First-principles data

Q: What does MACE-MPA-0 (machine-learned potential) give for Hf4Pt4Zn3Cd in P-1 (-1.2% biaxial strain in the (010) plane)?
A: The cell volume per atom is 17.4 Å^3/atom.

Q: What does SCAN+rVV10 give for Cu$_4$Hf$_2$Te$_5$S in Cm?
A: The conduction-band effective mass is 1.29 m_0.